the (010) Mo₂ZrB₄ surface [Immm, no. 71] (slab thickness = 8.2 Å) was studied in PBEsol, where its surface energy equals 3.76 J/m². Within r²SCAN+SOC, the (100) GaAu₂CaGe surface [P4/nmm, no. 129] (slab thickness = 8.6 Å) is found to have a surface energy of 0.91 J/m².